At the r2SCAN+rVV10 level, the reaction SiH3CH3(g) → SiH3* + CH3* (dissociative adsorption) at the two atoms of one dimer (bare Ge and bare Ge) on otherwise hydrogen-terminated Ge(001) 2x1 surface (A = 2.56 nm² per surface cell) shows a Si-Ge distance at the transition state (a bond that the reaction forms) of 2.59 Å, a C-Ge distance at the transition state (a bond that the reaction forms) of 2.37 Å, a Si-C distance at the transition state (a bond that the reaction breaks) of 2.05 Å and a lower bound on the transition state's imaginary frequency of 228 cm-1.

At the r2SCAN+rVV10 level, the reaction SiH2(g) + Cl* → SiH2Cl* (insertion in a surface bond) at a surface Ge atom next to Ge on Cl/Si(001)-(2×1) (A = 2.36 nm² per surface cell) shows a Si-Ge distance at the transition state (a bond that the reaction forms) of 2.34 Å, a Si-Cl distance at the transition state (a bond that the reaction forms) of 2.83 Å, a Ge-Cl distance at the transition state (a bond that the reaction breaks) of 2.50 Å and a lower bound on the transition state's imaginary frequency of 107 cm-1.